According to r²SCANh, cubic potassium telluride (K2Te) in No. 225 has a calculated E_g^dir of 3.11 eV, a calculated E_g^SOC of 2.85 eV, a density of 2.50 g/cm3 and a formation energy ΔE_cp relative to the most competing phases of -182 meV atom⁻¹. In experiments on K2Te (Fm-3m), the density is 2.51 g/cm³ (fluorite, X-ray).
According to an optimally tuned hybrid (PBE-based, with a spin-orbit correction), trigonal LiInP2Se6 in No. 163 has a calculated smallest vertical gap minus fundamental gap at the optimally tuned hybrid level of 0.19 eV.
According to r2SCAN, orthorhombic La2FeO2S2 in No. 72 has a formation enthalpy of -2.6 eV per atom.
At the r2SCAN level, orthorhombic thallium oxyfluoride (TlOF) in No. 57 shows a formation enthalpy of -1.3 eV per atom.
At the r²SCAN+rVV10 level, orthorhombic LiMnGaAs2 in No. 59 shows a formation enthalpy of -0.4 eV per atom.
At the PBE level, tetragonal NpRh2As2 in No. 139 shows a magnetic moment per atom of 0.0 μB/atom.
According to r2SCAN, γ-In2S3 in P-3m1 has a density of 4.58 g/cm3, a formation energy ΔE_cp relative to the most competing phases of 42 meV atom⁻¹ and a cohesive energy of 3.46 eV per atom. Experimentally, it has a density of 4.75 g/cm³ (γ, layered, stabilised with As). Experimentally, In2S3 (I41/amd) has a cohesive energy of 3.45 eV per atom (heats of formation).
At the r²SCAN+rVV10 level, monoclinic RbCr3O8 in No. 12 shows a bulk modulus B of 35 GPa.
At the r2SCAN level, monoclinic K4LiIO6 in No. 12 shows a density of 3.44 g/cm3 and a cohesive energy of 3.35 eV per atom.
According to PBE, LiAuO2 in Pmna has a formation enthalpy of -0.9 eV per atom.
At the HSE06 level, orthorhombic CsYF4 in No. 63 shows a calculated E_g^dir of 8.38 eV.
At the HSE06 level, tetragonal Na4SrSI4 in No. 139 shows a calculated electronic band gap of 4.2 eV.